Calculated properties

Formula & System & Theory & Remark & C$_{Q}$(⁹Be) [MHz] \\
\hline
hexagonal BN & Be–vacancy complex (Be$_{\mathrm{B}}$–V$_{\mathrm{N}}$), at the measured lattice, charge -1, spin 1/2, about C2v symmetry, nucleus: Be with 2 N at 1.58 Å, part of the defect, 2.23 Å from the atom with the most spin & r2SCAN on HSE06 geometries & the sign means little, as η is near 1 & 1.73 \\